## BaRu4B4 (space group P42/n)
DFT-r2SCAN results
net magnetization: 0.00 μB/atom

## Cu2B2SeS3 (space group C2)
DFT-r2SCAN results
net magnetization: 0.00 μB/atom

## BaBi2O6 (space group P-31m)
r²SCAN+rVV10 results
net magnetization: 0.00 μB/atom

## AcH2 (space group #225)
DFT-r2SCAN results
net magnetization: 0.00 μB/atom

## TbGaAl (space group P-6m2)
DFT-r2SCAN results
remark: 4f moments left out
net magnetization: 0.00 μB/atom

## RuOs2Al2Ge3 (space group #118)
DFT-HSE06 results
net magnetization: 0.00 μB/atom

## Be3MnSe4 (space group #121)
DFT-r2SCAN results
net magnetization: 0.00 μB/atom

## Sn2IrO6 (space group #136)
DFT-HSE06 results
remark: the magnetic order is undecided
net magnetization: 0.00 μB/atom

## Ca2Ru2O7 (space group P21)
DFT-r2SCAN results
net magnetization: 0.00 μB/atom

## TlPbTiTaS6 (space group #11)
DFT-r2SCAN results
net magnetization: 0.00 μB/atom

## La4Sn2O (space group #139)
DFT-r2SCAN results
net magnetization: 0.22 μB/atom

## ZnSnO2 (space group #61)
DFT-HSE06 results
net magnetization: 0.00 μB/atom

## ScSbS3 (space group #62)
r²SCANh results
net magnetization: 0.00 μB/atom

## perovskite-type CdVO3
r²SCAN+U results
net magnetization: 0.00 μB/atom

## Magnéli phase Ti5O9
r²SCAN+U results
net magnetization: 0.00 μB/atom

## chalcopyrite BeSiAs2
DFT-HSE06 results
net magnetization: 0.00 μB/atom